crystal  space group  system  functional  remark  result
Hf$_2$VC$_3$  P$\bar{3}$m1, #164  -  PBEsol  -  DOS near E$_F$ (about ±0.4 eV) 0.338 states/eV per atom
Mo$_5$Ag$_2$  I4/mmm, #139  neutral Mo$_{\mathrm{Ag}}$, 35-atom simulation cell  r2SCAN+D3(BJ)+SOC  -  DOS near E$_F$ (about ±0.4 eV) 0.714 states/eV per atom
NbRhPtCu(100) surface  I$\bar{4}$m2, #119  film thickness 3.9 Å  vdW-DF3-opt1  -  DOS near E$_F$ (about ±0.2 eV) 0.510 states/eV per atom
Cr3Pt5  Cmmm  -  r2SCAN+rVV10  -  E$_{form}$ -0.30 eV per atom
CdHgMg3Se5  Cm  -  PBEsol  -  lattice parameter along the a axis 7.371 Å; lattice parameter b 4.262 Å; c 17.45 Å; theoretical density 4.776 g/cm³; average nearest-neighbor distance ⟨d$_{NN}$⟩ 2.592 Å; average distance from Mg to its 4 nearest neighbors 2.582 Å
Li$_2$MgSnSe$_4$  Pc, #7  -  r2SCAN  -  volume per atom 25.8 Å³/atom
Sr$_2$Zn$_2$GeSn(11$\bar{2}$0) surface  P$\bar{6}$m2, #187  film thickness 8.9 Å  PBEsol  -  calculated E$_g$^dir 0.160 eV
KCdSbCl$_6$  P312, #149  -  N12  -  mean clamped-ion dielectric constant 3.101; n$_∞$ (orientational average) 1.761; refractive index difference n$_e$ − n$_o$ -0.175
Ga$_3$Al$_2$P$_2$As$_3$  C2, #5  -  r2SCAN  -  lattice parameter along the a axis 12.49 Å; lattice parameter b 5.588 Å; c 8.830 Å; lattice angle β of the conventional cell 135.0 °
CoNiCu3  I4mm  (110) surface, 7.0 Å film  r2SCAN+rVV10  -  net spin moment 0.52 μ_B/atom
Na3AsS4  Pmn21  -  revTPSS  doubtful: it includes the strain energy of another functional's geometry  E$_{form}$ -0.77 eV per atom
alpha-Ta$_2$C  P$\bar{3}$m1, #164  Ga$_{\mathrm{Ta}}$, Ga doping level: 8.33%  HSE06  -  DOS near E$_F$ (about ±0.4 eV) 0.257 states/eV per atom